| formula | case | theory | remark | transition level above valence band of amorphous In2O3 (+1/0) [eV] |
|---|---|---|---|---|
| N replacing O, plus added H, near the interface of an amorphous HfO₂ layer on amorphous In₂O₃ | depth in a-In₂O₃ = 5.5 Å, relative to interface 1 | r²SCAN | one site in one model; a metastable level in HSE06; the glass itself may hold the carrier; the passivant doesn't stay bonded at the defect; its depth differs with its charge; the same calculation in HSE06 missed its lab check | 0.61 |